Simulation summary

Crystal  Symmetry  Case  Method  Remark  Result
AlN(10-10), with one OH on each top Al and one H on each top N, after replacing 1.1 OH per nm² by Cl  -  reaction OH(surface) + 1/2 Cl2(g) → Cl(surface) + 1/2 O2(g) + 1/2 H2(g), 0.93 nm² cell  rev-vdW-DF2//r²SCAN+rVV10  not checked against measurements; the starting surface has a lower form  mean reaction energy (from zero up to this coverage) 1.40 eV
HfO₂ (polar orthorhombic Pca2₁) doped with Mg on 6.25% of the cation sublattice and charge-balanced by vacancies on 3.12% of O sites  -  (111) film at +2% biaxial strain, one quasi-random Hf30Mg2O62 cell, single domain, axis 1 the long one and 3 along the polarization as counted from fluorite  DFT (LDA)  not checked against measurements  elastic constant C44 72 GPa; elastic constant C55 69 GPa; elastic constant C66 97 GPa
second transition state in the aqueous cleavage of the Si-N bond of Si(NHSiH3)F2-NHSiH3 (a cluster model of silicon nitride) by HF with H3O⁺  -  3 further explicit waters, etchant at 1 mol/L, its parts already together, associative path; at this point: H transfer  ωB97M-V/SMD//B3LYP-D4  -  Si-N Wiberg bond order (bond to the leaving group) 0.63; intrinsic atomic orbital charge on the central Si 1.91 e; intrinsic atomic orbital charge on the leaving N -1.09 e
β-Si3N4  P63/m  interstitial N, net spin 0 μB at charge +1 and 1 μB at charge 0  HISS  such barriers missed their lab check, and real ones can be far lower  classical capture barrier from the configuration-coordinate curves (hole capture at charge 0) 0.04 eV; Marcus capture barrier (hole capture at charge 0) 0.03 eV
gaseous Ir(PMe3)  -  name: (trimethylphosphine)iridium  binary-encounter-Bethe (BEB) theory on Hartree-Fock orbitals with an ωB97M-V threshold  not checked against measurements; Hartree-Fock's electronic state may differ from DFT's  peak total electron-impact ionization cross section 19.5 Å²; electron energy at the peak of the ionization cross section 68 eV
anatase TiO2 with 4 interstitial H and 1 Ti vacancy in 16 formula units  -  lowest arrangement found, stress-free  r²SCAN+rVV10  this method missed its lab check; these methods wrongly put other TiO2 phases below rutile  energy relative to the rutile phase -2.7 meV per formula unit
InGaZnO₄ (amorphous, low density, 4.75 g/cm³)  -  O atom (bonded to 2 Ga and 1 Zn; 2.94 Å from the defect) at an O vacancy holding two H (charge 0; as two H on metals; the missing O was bonded to 1 In, 1 Ga and 1 Zn; nearest metals Ga at 2.0 Å, Zn at 2.2 Å, In at 2.2 Å, Ga at 3.0 Å and Zn at 3.7 Å)  DFT-r2SCAN  such values missed their lab check; a learned potential made the glass  quadrupole coupling C_Q of ¹⁷O 5.11 MHz; field-gradient asymmetry η 0.31
the gas-phase dissociative electron attachment e⁻ + InHMe → InMe⁻ + H  -  -  r²SCAN-D4//ωB97X-D3(BJ)  not checked against measurements  thermochemical threshold energy at 0 K 1.21 eV
β-Ga₂O₃  C2/m  F replacing O, threefold (two octahedral Ga neighbors) O site, charge +1, no free-carrier scattering, 1e20 defects/cm³, axes b < c < a  PBEsol (partly with r²SCAN force constants) + T-matrix and Boltzmann transport  the same calculation in r2SCAN missed its lab check on dopants that give free carriers; the defect's scattering is probably a little low  lattice thermal conductivity at 300 K (along a) 12.2 W/(m K); lattice thermal conductivity at 300 K (along b) 19.9 W/(m K); lattice thermal conductivity at 300 K (perpendicular to a and b) 15.9 W/(m K)
amorphous In-Ga-Zn oxide (In:Ga:Zn = 1:1:4)  -  In atom (bonded to 5 O; 3.80 Å from the defect) at an O vacancy holding one H (charge -1; as H on metal; the missing O was bonded to 1 In and 3 Zn; nearest metals Ga at 1.5 Å, In at 1.8 Å, Zn at 2.5 Å, Zn at 2.6 Å and Zn at 3.3 Å)  DFT-r2SCAN  such values missed their lab check, which had only other elements; a learned potential made the glass; metals trap two of the electrons, and in HSE06 such forms are almost never as stable as charge +1  quadrupole coupling C_Q of ¹¹⁵In -52 MHz; field-gradient asymmetry η 0.74
SrTiO₃ perovskite with 2 Na on Sr sites and 1 oxygen vacancy per 4 f.u.  -  lowest arrangement found, stress-free, space group Cm, pseudocubic axes a ≤ b ≤ c  DFT (LDA)  the same calculation in PBEsol on the r2SCAN+rVV10 structure missed its lab check  optical permittivity along a 5.45; optical permittivity along b 5.07; optical permittivity along c 4.80
reaction Mo((CH3)3CN)2(N(CH3)2)2(NH2)* → Mo((CH3)3CN)2(N(CH3)2)2* + NH2* on Mo/N-terminated β-Mo2N(001)  -  -  optB88-vdW//rev-vdW-DF2  this method puts whole depositions too far uphill  reaction energy (each species adsorbed separately) -1.20 eV
gas-phase reaction O3 → O2 + O  -  -  r²SCAN-D4//PBE0-D3(BJ)  not checked against measurements  reaction enthalpy at 298 K 90.7 kJ/mol
antipolar orthorhombic (Pbca) Hf0.5Zr0.5O2 with Gd on 6.25% of the cation sites and compensating vacancies on 1.56% of the O sites  -  clamped to the polar phase's (111) plane at 0% biaxial strain, in its own lowest orientation, one quasi-random Hf15Zr15Gd2O63 cell  r²SCAN+rVV10  not checked against measurements  shortest edge of the pseudocubic cell 5.037 Å; middle edge of the pseudocubic cell 5.097 Å; longest edge of the pseudocubic cell 5.258 Å
NiO(dmap) adsorbed on Ni(111)  -  dmap: 1-dimethylamino-2-propoxide  rev-vdW-DF2  this method missed its lab check  formation energy (against Ni(s), CH4(g), H2O(g), NH3(g) and H2(g)) 3.74 eV
cleavage of the Si–Si bond in the Si cluster model Si(SiH₃)₂(OH)-SiH₃ by aqueous NH₂O⁻  -  3 further explicit waters, etchant at 1 mol/L, associative path  r²SCAN-D4/SMD//B3LYP-D4  this method missed its lab check  Gibbs energy barrier at 25 °C (largest rise from the reactants or any minimum reached first) 52.1 kJ/mol; log10 of the Eyring rate per bond in s⁻¹ (25 °C, 1 mol/L of etchant) 3.7
subsurface interstitial H under the Al/Rh-terminated RhAl(110) surface  -  1.3 H atoms/nm², most stable site 2.15 to 4.3 Å deep  BEEF-vdW on rescaled rev-vdW-DF2 geometries  the same calculation in rev-vdW-DF2 missed its lab check on pure metals  absorption energy (H taken from gaseous ½ H2, negative if exothermic) 1.31 eV; energy relative to H on the surface 1.56 eV
ligand exchange [NbO(OH)₃(H₂O)₂] + Cl⁻ + H⁺ ⇌ [NbOCl(OH)₂(H₂O)₂] + H₂O in water  -  -  ωB97M-V/SMD//B3LYP-D4 with 12 explicit outer waters  not checked against measurements, and ωB97M-V/SMD's mean absolute error on binding constants is 1.8 log units  log10 of the equilibrium constant at 25 °C -0.7; standard Gibbs energy of reaction at 25 °C 4.0 kJ/mol
monoclinic (P21/c) ZrO₂ where Y and Gd occupy 6.25% and 6.25% of the cation sites and compensating vacancies occupy 3.12% of the O sites  -  stress-free, one quasi-random Zr28Y2Gd2O62 cell  DFT-PBEsol  not checked against measurements; 4f levels left out  calculated band gap (counting any defect levels) 3.53 eV
bare NiAl(110) surface  -  surface Ni atom (bonded to H, 6 Al and 4 Ni; 0.2 Å below the adsorbate-free surface's top heavy atom; one of 2 alike) beside reacted HI (split into I (on Al and Ni) and H (on Ni)), coverage 1.08 per nm²  PBEsol ΔSCF on r²SCAN+rVV10 geometries  its lab check passed, but had no case like this; other products may be lower  core-level Ni 2p3/2 binding energy (from the Fermi level, calibrated to one measured line) 852.78 eV; core-level Ni 2p3/2 binding-energy shift (relative to the substrate's own line) -0.09 eV
diamond cubic Si  Fd-3m  S on Si's site next to interstitial Cl, net spin 0 μB at charge +1 and 1 μB at charge 0  HISS  it has rearranged away from the named sites; this method missed its lab check  transition level above valence band (+1/0) 1.16 eV; transition level below conduction band (+1/0) 0.27 eV
Mo_W + H adatom pair in a suspended 2H-WS₂ monolayer  -  -  rev-vdW-DF2  not checked against measurements  binding energy (positive if they attract) (between neutral defects) 0.17 eV
gas-phase dissociation iPr-amd⁺ (rearranged) → (CH3)2CHNC(CH3)NC(CH3)2⁺ + H  -  parent molecule: the neutral radical of the N,N'-diisopropylacetamidinato ligand  ωB97M-V//ωB97X-D3(BJ)  not checked against measurements  dissociation energy at 0 K 3.66 eV
gas-phase reaction InH2F → InHF + H  -  -  a collision-limit estimate on PBE0-D3(BJ)  not checked against measurements  log10 of an upper bound on the high-pressure rate constant in s⁻¹ (200 °C) -13.8; log10 of an upper bound on the high-pressure rate constant in s⁻¹ (300 °C) -8.4; log10 of an upper bound on the high-pressure rate constant in s⁻¹ (400 °C) -4.7